r2SCAN+rVV10 gives NbPdSbO₅ [No. 6] a formation energy from the elements of -1.76 eV atom⁻¹.
r²SCAN gives HfSiS [No. 129] a formation energy from the elements of -1.26 eV atom⁻¹.
r2SCAN+rVV10 gives AgLuS2 [I41md] a formation energy from the elements of -1.50 eV atom⁻¹.
r²SCAN predicts that Sn₄PdLa₂ [No. 38] has a formation energy from the elements of -0.80 eV atom⁻¹.